Computed values

When the (101) surface plane of NiScSi (space group Pnma) is calculated with RPBE, the DFT-RPBE adsorption energy E_ads of H is -0.64 eV. We ran RPBE on RuW3Ta6 (space group P2_1/m) and found that its DFT-RPBE adsorption energy E_ads of H is -0.85 eV, its ΔE_OH* (RPBE) is -1.50 eV and its RPBE adsorption energy of H relative to that of OH is 0.64 eV. When the (10-10) surface plane of C36 Ni2Mg is calculated with RPBE, the DFT-RPBE adsorption energy E_ads of H is -0.68 eV, the ΔE_CH3* (RPBE) is 0.50 eV and the RPBE adsorption energy of H relative to that of CH3 is -1.19 eV. We ran RPBE on the (010) surface of Ag2CdGeTeS3 (space group Cm) (remark: relaxed again to a volume 10% larger than its try's) and found that its DFT-RPBE adsorption energy E_ads of H is 0.45 eV. We ran RPBE on the (110) surface plane of Re2WTi (space group Fm-3m) and found that its DFT-RPBE adsorption energy E_ads of H is -0.81 eV, its DFT-RPBE adsorption energy E_ads of N is -1.82 eV and its DFT-RPBE ΔΔE_ads(H − N) is 1.02 eV. We ran RPBE on the (110) surface plane of Pd2B (space group Pnnm) and found that its DFT-RPBE adsorption energy E_ads of H is -0.14 eV. We ran RPBE on the (113) surface plane of MoWTa (space group Fmm2) (slab: large) and found that its DFT-RPBE adsorption energy E_ads of H is -0.80 eV, its DFT-RPBE adsorption energy E_ads of N is -1.98 eV and its DFT-RPBE ΔΔE_ads(H − N) is 1.18 eV. We ran RPBE on the (311) surface plane of Be2Ir5Zr3 (space group P4/mbm) and found that its DFT-RPBE adsorption energy E_ads of H is -0.817 eV. When the (10-10) surface plane of InZr2N (space group P6_3/mmc) is calculated with RPBE, the DFT-RPBE adsorption energy E_ads of H is -0.568 eV. When the (110) surface plane of full-Heusler InZrNi2 is calculated with RPBE, the DFT-RPBE adsorption energy E_ads of H is -0.67 eV, the ΔE_OH* (RPBE) is -1.24 eV and the RPBE adsorption energy of H relative to that of OH is 0.57 eV. We ran RPBE on the (001) surface plane of CuTi2Sb3 (space group P-4m2) and found that its DFT-RPBE adsorption energy E_ads of H is 0.08 eV. We ran RPBE on the (001) surface plane of Cu2CaSi2 (space group I4/mmm) (slab: large) and found that its DFT-RPBE adsorption energy E_ads of H is -0.34 eV. When the (001) surface of Bi2MgO4 (space group C2/m) is calculated with RPBE (remark: relaxed again to a volume 13% larger than its try's), the DFT-RPBE adsorption energy E_ads of H is 0.84 eV. We ran RPBE on the (114) surface plane of Cd2Mn5Si (space group I4/mmm) (slab: large) and found that its DFT-RPBE adsorption energy E_ads of H is -0.65 eV, its DFT-RPBE adsorption energy E_ads of N is -1.15 eV and its DFT-RPBE ΔΔE_ads(H − N) is 0.50 eV. We ran RPBE on the (001) surface plane of HgPd5As (space group P4/mmm) and found that its DFT-RPBE adsorption energy E_ads of H is -0.35 eV. When Hf6C (space group P-31m) is calculated with RPBE (remark: −1.01 eV on another face), the DFT-RPBE adsorption energy E_ads of H is -0.76 eV. When the (11-2) surface plane of Pt7Ni3 (space group C2/m) is calculated with RPBE, the DFT-RPBE adsorption energy E_ads of H is -0.38 eV, the ΔE_OH* (RPBE) is 0.43 eV and the RPBE adsorption energy of H relative to that of OH is -0.81 eV. We ran RPBE on the (111) surface plane of Zn3Mo (space group Pm-3m) and found that its DFT-RPBE adsorption energy E_ads of H is -0.52 eV, its ΔE_OH* (RPBE) is -0.46 eV and its RPBE adsorption energy of H relative to that of OH is -0.06 eV. When the (100) surface plane of B19 IrMo (space group Pmma) is calculated with RPBE, the DFT-RPBE adsorption energy E_ads of H is -0.664 eV. We ran RPBE on the (001) surface plane of InTa3 (space group P4/mmm) and found that its DFT-RPBE adsorption energy E_ads of H is -0.44 eV, its ΔE_OH* (RPBE) is -1.28 eV and its RPBE adsorption energy of H relative to that of OH is 0.83 eV. We ran RPBE on the (101) surface plane of Cu3Ga2Se6O18 (space group P2_1/c) (remark: relaxed again to a c axis 13% longer than its try's) and found that its DFT-RPBE adsorption energy E_ads of H is -1.25 eV. When the (110) surface of Ag2GaAlTe4 (space group I-4) is calculated with RPBE, the DFT-RPBE adsorption energy E_ads of H is 0.31 eV. When the (001) surface plane of AgHf2 (space group I4/mmm) is calculated with RPBE, the DFT-RPBE adsorption energy E_ads of H is -0.45 eV, the DFT-RPBE adsorption energy E_ads of S is -2.86 eV and the DFT-RPBE ΔΔE_ads(H − S) is 2.41 eV. We ran RPBE on the (110) surface plane of Ga2Nb3 (space group P4/mbm) (slab: large) and found that its DFT-RPBE adsorption energy E_ads of H is -1.04 eV, its DFT-RPBE adsorption energy E_ads of N is -2.70 eV and its DFT-RPBE ΔΔE_ads(H − N) is 1.658 eV.